We ran r2SCAN+rVV10 on a gain peak (mostly the scissor of NH2 bonded to Hf) in the infrared difference spectrum (after less before, reacting groups only, field normal to the surface, 20 cm-1 line width) of the step N-HfCl2(NH2)* + NH3 → N-HfCl(NH2)2* + HCl (earlier: HfCl4 binds at N-H and loses Cl as HCl, then NH3 replaces the grafted group's Cl with NH2, releasing HCl) on (0001)-oriented β-Si3N4 with 6.0 NH2 and 6.0 NH surface species per nm² (cell area 1.5 nm²) (remark: such values missed their lab check in r2SCAN+rVV10; the product may have lower forms) and found that its harmonic frequency ω is 1546 cm-1.